DFT results

Calculations on substitutional nitrogen on the carbon site neighboring substitutional boron on the carbon site in 3C-silicon carbide [F$\bar{4}$3m] (3C polytype, charge +1, spin 1/2, about Cs symmetry, nucleus: C with 4 Si at 1.89 to 1.90 Å, 3.07 Å from the atom with the most spin, mean of 2 alike) with HSE06 yield an isotropic ¹³C hyperfine coupling constant of 17.7 MHz, an anisotropic ¹³C HFC A$_{aniso}$ (A∥ = A$_{iso}$ + 2A_aniso) of 9.05 MHz, an atomic spin population (Voronoi partitioning) of 0.084 electrons, a PAW-sphere s spin population of the atom of 0.004 electrons and a PAW-sphere p spin population of the atom of 0.049 electrons.
With DD-PBE0 on HSE06 geometries, we obtain for a beryllium substitutional neighboring an aluminum substitutional in diamond (carbon) (charge +1, spin 1, about C3v symmetry, nucleus: C with 4 C at 1.52 to 1.55 Å, 1.52 Å from the atom with the most spin, mean of 6 alike) an isotropic ¹³C hyperfine coupling constant of -2.53 MHz, an anisotropic ¹³C HFC A$_{aniso}$ (A∥ = A$_{iso}$ + 2A_aniso) of 1.85 MHz and an atomic spin population (Voronoi partitioning) of 0.021 electrons.